Simulation summary

| formula | symmetry | case | expt. | theory | remark | result |
|---|---|---|---|---|---|---|
| bare Ir(111) surface | - | band of the C-O stretch of CO bonded to three Ir (one mode per cell) at the reacting site after the step CoCp(CO)2 → Co(C5H5)(CO)* + CO*, 1.0 nm² supercell | - | r2SCAN+rVV10 | not checked against measurements; the product may have lower forms | integrated IR absorption intensity per cell, polarised along the surface normal 43 km/mol |
| HfO2 | Pca21 | F on O's site next to Sc on Hf's site, charge -1, spin 1/2, on the O site with 3 Hf at a mean 2.10 Å, about C1 symmetry, nucleus: Hf with 6 O at 2.06 to 2.34 Å and 1 F at 2.32 Å, with the most spin | - | PBEsol on HSE06 geometries | this charge is never the stable one; the electron may be partly the host's own | N↑ − N↓ in the atom's Voronoi cell 0.204 electrons |
| cobalt (Co) | Fm-3m | (221) surface, vicinal to (111), no surface reconstruction | Co (Fm-3m): mean surface energy 1.95 J/m² (solid-vapour, near melting point) | DFT-PBEsol | not checked against measurements | surface formation energy 2.78 J/m2 |
| amorphous oxide of Ga and Zn in the atomic ratio 2:1 | - | Zn atom (bonded to 3 O at 1.83 to 1.90 Å), no defects, quench #6 | - | r2SCAN with semicore states | such values missed their lab check; a learned potential made the glass | C_Q(⁶⁷Zn) 61.8 MHz |
| P at the fcc Cu Σ19(331)[1-10] symmetric tilt grain boundary | - | Γ = 1/1.11 atoms/nm² | - | DFT-r2SCAN | this method missed its lab check | E_seg at the most favorable segregation site, relative to a substitutional site in bulk Cu (negative if bound) -0.53 eV |
| bare Rh(111) surface | - | reaction ZnEt* → Zn* + Et* (further dissociation; following ZnEt2 → ZnEt* + Et*; the grafted Zn is bonded to three Rh of the surface), surface cell area 0.99 nm² | - | RPBE//r2SCAN+rVV10 | not checked against measurements; its electronic state is in doubt; r2SCAN+rVV10's magnetism here may be an artefact | forward reaction barrier, Ea,fwd 0.82 eV; reverse barrier height Eb,rev 0.20 eV |
| alpha-Al2O3 | R-3c | Hf on Al's site next to Mg on Al's site, in its lowest form at each charge | - | DFT-HSE06 | the supercell may bias an open shell's anisotropy; not checked against measurements | linear strain dependence of the formation energy under in-plane biaxial tension on (001), defect charge +1, Fermi level pinned at the valence band edge -345 meV/%; dE_f/dε for uniaxial stress ∥ [100] (ε > 0 in tension, q = +1, EF = E_VBM, min. over orientations) -135 meV/%; maximum strain derivative of the defect formation energy over orientations, uniaxial tension along [100], charge state +1, Fermi level at the VBM -112 meV/% |
| the reaction MoCp(CO)2(NO)* → MoCp(CO)(NO)* + CO* on Mo(110) precovered with 6.8 O per nm² | - | 1.75 nm² cell | - | r2SCAN+rVV10//rev-vdW-DF2 | the same calculation in rev-vdW-DF2 missed its lab check on clean surfaces' barriers; the barrier may be too high, as the path starts above the reactants' lowest state | ETS − E(gas-phase reactant) -5.20 eV; transition-state energy relative to that on the clean surface, both referenced to the gas phase 1.03 eV |
| ligand redistribution HfH3(CH3O)(g) + SiH4(g) → HfH4(g) + SiH3OCH3(g) | - | - | - | ωB97X-D3(BJ) | - | interatomic distance R(Hf-H) of the newly created bond in the first product 1.85 angstrom; Mayer bond order of the new Hf-H bond in the first product 0.96; Hirshfeld atomic charge of hafnium in product 1 0.76 e; Si–O internuclear separation for the new bond in the second-listed product 1.65 angstrom; MBO of the newly formed Si–O bond in product 2 1.13; Hirshfeld charge on Si in the second product 0.38 e |
| Ru2Al3 | I4/mmm | Co incorporated on the Ru sublattice | - | DFT-r2SCAN | - | partial charge on cobalt from Bader analysis -1.78 e; Co site moment, m(Co) 0 μB; V_rel -3.3 Å^3; shortest cobalt-aluminum distance 2.48 angstrom; shortest cobalt-ruthenium distance 2.97 angstrom |
| NH2NH* dissociation into NH2* and NH* on Ni(111) | - | - | - | optB88-vdW//rev-vdW-DF2 | not checked against measurements | ΔEr (each adsorbed species calculated separately) -1.31 eV |
| CO adsorbed on an α-cristobalite SiO2(101) slab carrying 4.9 OCH3 per nm² | - | non-dissociative adsorption, θ = 0.61 nm⁻² | - | rev-vdW-DF2//r2SCAN+rVV10 | not checked against measurements; at best metastable, as a reacted form is lower in r2SCAN+rVV10 | adsorption energy E_ads (negative = exothermic) -0.08 eV |
| silicon carbide (SiC) | P63mc | C on Si's site at the Si core of the Frank partial of vacancy type, 4H, 1/4[0001] Burgers vector, ⟨11-20⟩ line, (0001) fault, lowest core configuration found, one defect per 12.3 Å of dislocation line | - | HSE06 on r2SCAN geometries | the same calculation in r2SCAN missed its lab check in Si | binding energy to the dislocation in charge state 0 (positive = attractive) 1.70 eV |
| freestanding (110)-oriented film of rocksalt AlN (Fm-3m, 10 cation layers thick) | - | 2×2 in-plane cell, uptake of 5 H2O per face per 46 Å² | - | PBEsol on r2SCAN+rVV10 geometries | not checked against measurements; some molecules are loosely bound and turn easily; sensitive to the arrangement of H | vacuum-level difference ΔE_vac between the two sides (absolute value) 0.00 eV |
| Cl dopant at the O site of amorphous In-Zn-O with cation ratio In:Zn = 1:5 | - | on a fourfold-coordinated O site with Zn neighbors at 1.96, 1.99, 2.01 and 2.09 Å in the defect-free host | - | HISS | a learned potential made the glass; not checked against measurements; one site in one model; one of its charges may have a lower form; the ion has left its site, so it's more like an interstitial near a neutral vacancy; includes a lasting rearrangement of the glass | (+1/-1) thermodynamic transition level below the conduction band edge -1.09 eV |
| bare MgO(100) slab | - | one impact of a neutral 50 eV Ar atom, incidence angle 0°, b = 0.62 Å from the top O and b = 1.48 Å from the top Mg, T_slab = 0 K, depth below the uppermost host atom, negative above | - | r2SCAN molecular dynamics | one trajectory, not a mean | kinetic energy of the projectile at t = 24.6 fs 14.36 eV; kinetic energy of the projectile at t = 33.9 fs 7.74 eV; kinetic energy of the projectile at t = 88.4 fs 1.96 eV; kinetic energy of the projectile at t = 148.2 fs 2.13 eV; kinetic energy of the projectile at t = 192.1 fs 1.55 eV; kinetic energy of the projectile at t = 264.1 fs 1.49 eV |